Calculated properties

MgNi5Sn [P4/mmm, #123]
functional: PET-OMat-S (machine-learned potential)
shear modulus (Hill average): 43.52 GPa
Young's modulus (Hill average): 117.5 GPa
elastic constant C11: 147.4 GPa
elastic constant C12: 120.6 GPa
elastic constant C13: 113.0 GPa
elastic constant C33: 189.8 GPa

TiTaCo4Ag2 [P-4m2]
functional: MACE-MPA-0 (machine-learned potential)
shear modulus (Hill average): 54.38 GPa
Young's modulus (Hill average): 147.6 GPa
elastic constant C11: 211.5 GPa
elastic constant C12: 185.3 GPa
elastic constant C13: 130.0 GPa
elastic constant C33: 241.7 GPa

Al6As3Sb2Bi [C2/m, #12]
functional: SevenNet-0 (machine-learned potential)
shear modulus (Hill average): 20.30 GPa
Young's modulus (Hill average): 54.94 GPa
Poisson's ratio (Hill average): 0.353
longitudinal speed of sound in a polycrystal: 4.078 km/s
transverse speed of sound in a polycrystal: 1.943 km/s
elastic Debye temperature: 233.7 K

AuHg2GaTe4 [I-4, #82]
functional: GGA-PBEsol
shear modulus (Hill average): 16.38 GPa
Young's modulus (Hill average): 44.11 GPa
elastic constant C11: 61.15 GPa
elastic constant C12: 40.96 GPa
elastic constant C13: 41.66 GPa
elastic constant C33: 59.64 GPa